## bare hexagonal La2O3(0001), S atom (in F4S; bonded to 4 F) of reacted SF6 (split into F4S (on La) and 2 × F (on La)), coverage 0.83 per nm²
r²SCAN on r²SCAN+rVV10 geometries results
remark: other products may be lower
Bader effective charge of sulfur in the ground state: 2.57 e

## α-cristobalite SiO2(101) surface with 4.9 single silanol groups per nm², S atom (in HMnS; bonded to H and Mn; accepting an H bond from O) of the adsorbed product of the step O-Mn(EtCp)* + H2S → O-Mn(SH)* + EtCpH (earlier: Mn(EtCp)2 binds at O-H and loses EtCp as EtCpH), coverage 0.61 per nm²
r²SCAN on r²SCAN+rVV10 geometries results
remark: the product may have lower forms
Bader effective charge of sulfur in the ground state: -0.57 e
QTAIM charge of S in the presence of the core hole, including the hole's charge: -0.29 e
gain in QTAIM electron population of the adsorbate due to the core hole (exaggerates the charge transfer): 0.19

## 2H-MoS2 (P63/mmc), C on S's site next to Re on Mo's site, 2H polytype, at the measured lattice, charge +1
DFT-r2SCAN results
net atomic charge from Bader analysis for one S atom 2.3 Å from the center of the defect: -0.51 e
average partial charge from Bader analysis of 2 molybdenum atoms 2.4 Å away from the defect center: 1.34 e
average partial charge from Bader analysis of 2 sulfur atoms 2.6 Å away from the defect center: -0.56 e
average partial charge from Bader analysis of 2 sulfur atoms 3.1 Å away from the defect center: -0.57 e
average partial charge from Bader analysis of 2 molybdenum atoms 3.3 Å away from the defect center: 1.28 e
net atomic charge from Bader analysis for one S atom 3.5 Å from the center of the defect: -0.62 e

## pristine Cu(100), S atom (bonded to 2 H, and to Cu of the surface) of intact adsorbed H2S, coverage 0.99 per nm²
r²SCAN on r²SCAN+rVV10 geometries results
Bader effective charge of sulfur in the ground state: 0.01 e
QTAIM charge of S in the presence of the core hole, including the hole's charge: -0.17 e
gain in QTAIM electron population of the adsorbate due to the core hole (exaggerates the charge transfer): 0.67

## RuO2 (P42/mnm, no. 136), sulfur trapped by the ruthenium vacancy, S next to 3 O
DFT-r2SCAN results
remark: run without spin, though r2SCAN would give the crystal moments
S Bader charge: 2.47 e
S Bader volume: 8.0 Å^3

## Mo (Im-3m, no. 229), (100) cleavage through a layer of substitutional S on Mo sites, 2.52 S per nm² or 1 per 4 primitive cells of the plane, neutral cell, cut between atomic planes 1.58 Å apart, with S on the relaxed surface after cleaving
DFT-r2SCAN results
remark: r2SCAN probably overstates the clean faces' magnetism
S Bader charge: -0.99 e
shortest sulfur-molybdenum distance: 2.554 Å
height h_S above the highest host surface atom: -0.14 Å

## w-AlN, Mg_Al–S_N complex, charge 0, atom: S with 3 Al at 2.19 Å and 1 Mg at 2.34 Å, part of the defect
DFT-r2SCAN results
ground-state partial charge on sulfur from Bader analysis: -1.66 e

## bare TiN(100), S atom (bonded to C, and to Ti of the surface) of intact adsorbed COS, coverage 0.86 per nm²
r²SCAN on r²SCAN+rVV10 geometries results
Bader effective charge of sulfur in the ground state: -0.27 e
QTAIM charge of S in the presence of the core hole, including the hole's charge: -0.27 e
gain in QTAIM electron population of the adsorbate due to the core hole (exaggerates the charge transfer): 0.75

## 2H-WS2 (P63/mmc), Mo on W's site next to a vacancy of S, 2H polytype, at the measured lattice, charge 0, atom: S with 2 W at 2.36 Å and 1 Mo at 2.37 Å, 2.4 Å from the defect
DFT-r2SCAN results
ground-state partial charge on sulfur from Bader analysis: -0.67 e
Bader charge difference Δq of S (defective minus pristine crystal): 0.01 e